{"compound": "LuScTaNbO8", "space_group": "P2, No. 3", "method": "r2SCAN", "remark": "doubtful: it includes the strain energy of another functional's geometry", "Lu2TaNbO8–Sc2TaNbO8 mixing energy (P2 endmembers as reference) [meV per atom]": 13.40}